Calculated properties

- clean (111)-oriented Cu₂O surface, surface Cu atom (bonded to O; 1.1 Å below the adsorbate-free surface's top heavy atom; one of 2 alike) beside reacted NF3 (split into NO (with O from the slab, with no bond to the surface) and 3 × F (on Cu)), coverage 0.81 per nm²: r²SCAN ΔSCF on r²SCAN+rVV10 geometries (remark: its lab check passed, but had no case like this; another termination may be more stable; the surface is metastable, as it has a lower form; includes a rearrangement of the slab; other products may be lower; less sure for a transition metal in a compound) initial-state component of the Cu 2p3/2 binding energy shift with respect to the substrate line -0.15 eV